DFT results

PBEsol+DMFT predicts that Mn2IrCo2CuAl2 (space group P-4m2) (P-4m2 order with 100% unlike pairs) has a maximum long-time d-shell magnetic moment in the paramagnetic phase of 3.368 μB and an instantaneous d-shell moment (maximum over sites) of 3.559 μB.
PBEsol+DMFT predicts that Fe7Cr6 (space group R-3m) (-1% biaxial strain in the (0001) plane) has a maximum long-time d-shell magnetic moment in the paramagnetic phase of 0.567 μB, an instantaneous d-shell moment (maximum over sites) of 2.208 μB and a QP mass enhancement of 1.569.
PBEsol+DMFT predicts that MgLa2CoCu (space group P4/mmm) has a maximum long-time d-shell magnetic moment in the paramagnetic phase of 0.038 μB, an instantaneous d-shell moment (maximum over sites) of 1.325 μB and a QP mass enhancement of 1.047.
PBEsol+DMFT predicts that MnSn6 (space group Cmcm) has a maximum long-time d-shell magnetic moment in the paramagnetic phase of 3.257 μB and an instantaneous d-shell moment (maximum over sites) of 3.462 μB.
PBEsol+DMFT gives Nb4Zn (space group Fmmm) a maximum long-time d-shell magnetic moment in the paramagnetic phase of 0.107 μB, an instantaneous d-shell moment (maximum over sites) of 1.755 μB and a QP mass enhancement of 1.105.
PBEsol+DMFT gives MnB4 (manganese tetraboride) (space group Pnnm) (+3% biaxial strain in the (100) plane) a maximum long-time d-shell magnetic moment in the paramagnetic phase of 0.520 μB, an instantaneous d-shell moment (maximum over sites) of 1.820 μB and a QP mass enhancement of 2.166.
PBEsol+DMFT predicts that MgTi2C (space group R-3m) (+5.4% shear strain between [11-20] and [0001]) has a maximum long-time d-shell magnetic moment in the paramagnetic phase of 0.077 μB, an instantaneous d-shell moment (maximum over sites) of 1.589 μB and a QP mass enhancement of 1.112.
PBEsol+DMFT predicts that PdZnO2 (space group R-3m) has a maximum long-time d-shell magnetic moment in the paramagnetic phase of 0.076 μB, an instantaneous d-shell moment (maximum over sites) of 0.945 μB and a QP mass enhancement of 1.075.
PBEsol+DMFT predicts that TiRu2Ni (space group I-4m2) has a maximum long-time d-shell magnetic moment in the paramagnetic phase of 0.151 μB, an instantaneous d-shell moment (maximum over sites) of 1.582 μB and a QP mass enhancement of 1.234.
PBEsol+DMFT predicts that Mn5SeTe4 (space group I-4m2) (remark: not the ground state) has a maximum long-time d-shell magnetic moment in the paramagnetic phase of 4.829 μB and an instantaneous d-shell moment (maximum over sites) of 4.847 μB.
PBEsol+DMFT predicts that LaTiO3 (lanthanum titanium trioxide) (space group P63/mmc) has a maximum long-time d-shell magnetic moment in the paramagnetic phase of 0.514 μB, an instantaneous d-shell moment (maximum over sites) of 1.347 μB and a QP mass enhancement of 1.819.
PBEsol+DMFT predicts that C10H24N2NiO6 (space group C2) (at 2 GPa) has a maximum long-time d-shell magnetic moment in the paramagnetic phase of 1.850 μB and an instantaneous d-shell moment (maximum over sites) of 1.891 μB.
PBEsol+DMFT predicts that MnNi5Pd2 (space group I4/mmm) has a maximum long-time d-shell magnetic moment in the paramagnetic phase of 3.513 μB and an instantaneous d-shell moment (maximum over sites) of 3.680 μB.
PBEsol+DMFT predicts that Ag2NiSnS4 (space group I-4) has a maximum long-time d-shell magnetic moment in the paramagnetic phase of 0.509 μB, an instantaneous d-shell moment (maximum over sites) of 1.068 μB and a QP mass enhancement of 1.580.
PBEsol+DMFT gives Co2N (dicobalt nitride) (space group P-31m) a maximum long-time d-shell magnetic moment in the paramagnetic phase of 0.323 μB, an instantaneous d-shell moment (maximum over sites) of 1.551 μB and a QP mass enhancement of 1.702.
PBEsol+DMFT gives MnPtBi2O8 (space group Cmmm) a maximum long-time d-shell magnetic moment in the paramagnetic phase of 3.065 μB and an instantaneous d-shell moment (maximum over sites) of 3.268 μB.
PBEsol+DMFT predicts that MnSe (space group P63/mmc) (remark: not the ground state) has a maximum long-time d-shell magnetic moment in the paramagnetic phase of 4.009 μB and an instantaneous d-shell moment (maximum over sites) of 4.104 μB.
PBEsol+DMFT gives Co6Sn5Al (space group Cmmm) (+3.6% biaxial strain in the (010) plane) a maximum long-time d-shell magnetic moment in the paramagnetic phase of 0.403 μB, an instantaneous d-shell moment (maximum over sites) of 1.381 μB and a QP mass enhancement of 1.760.
PBEsol+DMFT predicts that Zr5CrN6 (space group C2/m) (remark: not the ground state) has a maximum long-time d-shell magnetic moment in the paramagnetic phase of 2.602 μB and an instantaneous d-shell moment (maximum over sites) of 2.861 μB.
PBEsol+DMFT predicts that VZrCN (space group P4mm) has a maximum long-time d-shell magnetic moment in the paramagnetic phase of 0.958 μB, an instantaneous d-shell moment (maximum over sites) of 1.941 μB and a QP mass enhancement of 1.876.
PBEsol+DMFT gives CaCoNi2Ga4 (space group R-3m) a maximum long-time d-shell magnetic moment in the paramagnetic phase of 0.273 μB, an instantaneous d-shell moment (maximum over sites) of 1.387 μB and a QP mass enhancement of 1.284.
PBEsol+DMFT gives Fe2Co5Ni (space group I4/mmm) (-1% uniaxial strain along [001]) a maximum long-time d-shell magnetic moment in the paramagnetic phase of 1.898 μB and an instantaneous d-shell moment (maximum over sites) of 2.411 μB.
PBEsol+DMFT predicts that BiTiO3 (space group P63/mmc) (on the lattice of GdTiO3) has a maximum long-time d-shell magnetic moment in the paramagnetic phase of 0.394 μB, an instantaneous d-shell moment (maximum over sites) of 1.329 μB and a QP mass enhancement of 1.607.
PBEsol+DMFT gives HfCoGe (space group Pnma) (+2.4% biaxial strain in the (001) plane, other dimensions held) a maximum long-time d-shell magnetic moment in the paramagnetic phase of 0.242 μB, an instantaneous d-shell moment (maximum over sites) of 1.433 μB and a QP mass enhancement of 1.330.
PBEsol+DMFT gives AgCo4 (space group I4/m) a maximum long-time d-shell magnetic moment in the paramagnetic phase of 1.016 μB, an instantaneous d-shell moment (maximum over sites) of 1.671 μB and a QP mass enhancement of 2.877.
PBEsol+DMFT gives FeIn2 (space group Fddd) (remark: not the ground state) a maximum long-time d-shell magnetic moment in the paramagnetic phase of 1.341 μB and an instantaneous d-shell moment (maximum over sites) of 2.156 μB.
PBEsol+DMFT predicts that Rh5Co (space group P4/mmm) (-3% uniaxial strain along [001]) has a maximum long-time d-shell magnetic moment in the paramagnetic phase of 0.940 μB, an instantaneous d-shell moment (maximum over sites) of 1.726 μB and a QP mass enhancement of 1.686.
PBEsol+DMFT gives HfNbSe2Te2 (space group C2/m) a maximum long-time d-shell magnetic moment in the paramagnetic phase of 0.259 μB, an instantaneous d-shell moment (maximum over sites) of 1.758 μB and a QP mass enhancement of 1.129.
PBEsol+DMFT gives tetragonal bismuth ferrite a maximum long-time d-shell magnetic moment in the paramagnetic phase of 4.663 μB and an instantaneous d-shell moment (maximum over sites) of 4.694 μB.
PBEsol+DMFT gives AlCoAg14 (space group Cmmm) a maximum long-time d-shell magnetic moment in the paramagnetic phase of 1.858 μB and an instantaneous d-shell moment (maximum over sites) of 1.942 μB.
PBEsol+DMFT gives Fe2Ni3Cu (space group P4/mmm) (+0.75% biaxial strain in the (110) plane) a maximum long-time d-shell magnetic moment in the paramagnetic phase of 2.100 μB and an instantaneous d-shell moment (maximum over sites) of 2.513 μB.
PBEsol+DMFT predicts that VCo4Ga3 (space group I4/mmm) has a maximum long-time d-shell magnetic moment in the paramagnetic phase of 0.399 μB, an instantaneous d-shell moment (maximum over sites) of 1.789 μB and a QP mass enhancement of 1.737.